Calculated properties

Within transition-state theory on HSE06-D3(BJ)//r2SCAN+rVV10, the reaction OH* + OctPO3H2 → C8H18O3P* + H2O (OctPO3H2 = octylphosphonic acid) on amorphous SiO$_{2}$ with 4.1×10¹⁴ OH/cm² (2.90 nm² slab cell, gas phase at 10 Pa) (remark: r2SCAN+rVV10 missed its lab check on sticking probabilities; one patch of a glass that a learned potential made; the slab has a lower form; with estimated vibrations) is found to have a Arrhenius activation energy of the reaction from the adsorbed state (250 °C) of 1.06 eV, a log10 of the rate constant of the reaction from the adsorbed state in s⁻¹ (250 °C) of 1.6, a log10 of the reverse rate constant in s⁻¹ (250 °C) of 7.2 and a log10 of the reaction probability per collision (250 °C) of -2.0.
Within transition-state theory on ωB97M-V//r2SCAN+rVV10, the reaction N-H* + HfCp(NMe2)3 → N-Hf(C5H5)(NMe2)2* + HNMe2 (HfCp(NMe2)3 = (cyclopentadienyl)tris(dimethylamido)hafnium) at a full inhibitor layer of trichloro(propyl)silane (bound by Si(nPr)Cl3 + H* → SiC3H7Cl2* + HCl; 2.6 per nm²), less one molecule per cell, on a-Si$_{3}$N$_{4}$ with 4.3 NH$_{2}$/nm² and 4.3 NH/nm² (1.16 nm² slab cell, gas phase at 10 Pa) (remark: not checked against measurements; its edge-sharing tetrahedra may be unusually reactive; one patch of a glass that a learned potential made; the slab has a lower form; with estimated vibrations) is found to have a Arrhenius activation energy of the reaction from the adsorbed state (250 °C) of 1.48 eV, a log10 of the rate constant of the reaction from the adsorbed state in s⁻¹ (250 °C) of -5.9, a log10 of the reverse rate constant in s⁻¹ (250 °C) of 9.8 and a log10 of the reaction probability per collision (250 °C) of -18.1.